Crystal  Case  Theory  Result
fourth transition state in the aqueous oxidation of the Ge-Si bond of Ge(SiH3)2(OH)-SiH3 (a cluster model of SiGe) by H2O2 with F⁻  3 further explicit waters, etchant at 1 mol/L, its parts already together, multistep oxidation; at this point: Si-F breaks  ωB97M-V/SMD//B3LYP-D4  IAO atomic charge at the Ge centre -0.09 e; IAO charge on the leaving Si 1.01 e
the fourth transition state in the aqueous oxidation of the Ge-Si bond of Ge(SiH3)(OH)2-SiH3 (a cluster model of SiGe) by H2O2  no further explicit waters, etchant at 1 mol/L, multistep oxidation; at this point: Ge-O forms, O-O breaks and H transfer  ωB97M-V/SMD//B3LYP-D4  IAO atomic charge at the Ge centre 0.46 e; IAO charge on the leaving Si 1.03 e; Wiberg index of the developing Ge···O bond 0.39
third transition state in the aqueous cleavage of the Ge-Ge bond of Ge(GeH3)(OH)2-GeH3 (a cluster model of germanium) by HF  4 further explicit waters, etchant at 1 mol/L, associative path; at this point: H transfer  ωB97M-V/SMD//B3LYP-D4  IAO atomic charge at the Ge centre 1.39 e; IAO charge on the leaving Ge -0.18 e
third transition state in the aqueous cleavage of the Ge-Ge bond of Ge(GeH3)(OH)2-GeH3 (a cluster model of germanium) by OH⁻  2 further explicit waters, etchant at 1 mol/L, associative path; at this point: H transfer  ωB97M-V/SMD//B3LYP-D4  IAO atomic charge at the Ge centre 1.34 e; IAO charge on the leaving Ge -0.07 e
the second intermediate in the aqueous cleavage of the Ge-Ge bond of GeH(OH)2-GeH3 (a cluster model of germanium) by OH⁻ with N(CH3)4⁺  3 further explicit waters, etchant at 1 mol/L, its parts already together, associative path; at this point: with the bond broken and a new group on the center  ωB97M-V/SMD//B3LYP-D4  IAO atomic charge at the Ge centre 1.49 e; IAO charge on the leaving Ge -0.41 e
second intermediate in the cleavage of the Ge–Si bond of the SiGe cluster model Ge(OH)3-SiH3 by NH2O⁻ in aqueous solution  3 further explicit waters, etchant at 1 mol/L, associative path; at this point: with the bond broken and a new group on the center  ωB97M-V/SMD//B3LYP-D4  IAO atomic charge at the Ge centre 1.76 e; IAO charge on the leaving Si -0.27 e